First-principles data

* complex of added H and an O dangling bond (two Hf nearest neighbors) in the vicinity of the a-HfO2/single-layer WSe2 interface, 1.6 Å into the amorphous HfO2 from interface 1: HISS (remark: one site in one model; shallow levels aren't counted; a lower structure may be missing) q (stable for all EF in the 1L-WSe2 gap) 0.00 e